Calculated properties

r2SCAN predicts that YAu7Al5 (Imm2, No. 44) has a mean Bader basin volume (Y) of 14.7 Å³, a mean Bader basin volume (Au) of 25.2 Å³ and a mean Bader basin volume (Al) of 7.2 Å³.
r2SCAN predicts that Ti4Nb3 (I4/mmm, No. 139) has a mean Bader basin volume (Ti) of 14.5 Å³ and a mean Bader basin volume (Nb) of 21.9 Å³.